* ScNi2Si2 (space group I4/mmm, No. 139), (103) surface plane, ISPIN = 1: DFT (r2SCAN) work function φ 4.43 eV
* Tm3CdN (space group Pm-3m, No. 221), (210) surface plane: DFT (r2SCAN) work function φ 2.97 eV
* Ca5Sn3O (space group I4/mcm, No. 140), (100) surface plane: DFT (r2SCAN) work function φ 3.07 eV
* Mg4NiPb (space group Immm, No. 71), (011) surface plane, ISPIN = 1: DFT (r2SCAN) work function φ 3.74 eV
* ScTa2C3 (space group Immm, No. 71), (103) surface plane: DFT (r2SCAN) work function φ 3.62 eV
* TaCuGa2 (space group I4/mmm, No. 139), (103) surface plane: DFT (r2SCAN) work function φ 4.25 eV
* In4SbTe3 (space group I4/mmm), (101) surface: r²SCAN+rVV10 work function φ 4.41 eV
* V6MnSi (space group Pm-3), (312) surface: DFT (r2SCAN) work function φ 3.93 eV